At the PET-OMat-S (machine-learned potential) level, UPb2 (Cmmm, #65) shows a lowest optical phonon at the zone centre (negative if imaginary) of 54.80 cm⁻¹.
According to optPBE-vdW, ZrTaV4 (Cm) has a calculated band gap of 0.0 eV.
According to LDA, Pd2CuPb (Pmmn) has a density of states within about 0.4 eV of the Fermi level of 0.406 states/eV per atom.
At the LDA level, CaZnSSe (R3m, #160) shows a lowest optical phonon at the zone centre (negative if imaginary) of 43.19 cm⁻¹.
According to r2SCAN+D3(BJ), La4SiGeBr4 (P2/m) (+1.2% shear strain between [100] and [010]) (remark: doubtful) has a mean electron effective mass of 0.41 m_e.
At the SCAN level, VPdAu (Pmmm, #47) shows a density of states within about 0.2 eV of the Fermi level of 0.681 states/eV per atom.
According to GGA-PBEsol, CsK2InBr4 (I4/mmm, #139) has a hole mass (harmonic mean over directions) of 0.444 m_e.
According to r2SCAN+SOC, CuZnGa2 (Cmcm, #63) has a volume of 15 Å³/atom.